Simulation summary

[TPSS] galena (PbS) (Fm-3m), (001) surface, 14.8 Å film: computed electronic band gap = 0.78 eV; vs experiment: bulk PbS (NaCl type, Fm-3m): band gap = 0.42 eV (300 K, direct)
[LDA] AgAu5, (110)-oriented film, ≈8-Å-thick layer, film plane {210} in the underlying cubic frame, outermost Au exchanged for Pd: DOS near EF (about ±0.2 eV) = 0.347 states/eV per atom
[r²SCAN] Ni3CoSi8 (Cmmm), Ge_Si (next to 2 Co, 2 Ni and 6 Si), 6.25% Ge doping: DOS near EF (about ±0.4 eV) = 0.176 states/eV per atom
[HSE06@PBE] SnSiO4 (Cmmm): computed electronic band gap = 4.03 eV
[rSCAN] MoNbS4 (Pmma) (remark: doubtful: it includes the strain energy of another functional's geometry): heat of formation = -1.10 eV/atom
[PET-MAD-S 1.6 (machine-learned potential)] ordered AlP0.6As0.4 (Imm2): bulk modulus K = 74 GPa
[GGA-PBEsol] PtIr3 (Pm-3m): computed electronic band gap = 0.00 eV
[LAK] GaAs(110) surface, 10.1 Å thick: CBM depth below vacuum = 3.95 eV; vs experiment: electron affinity = 4.07 eV (single crystal, (110) face, photoelectric threshold minus gap)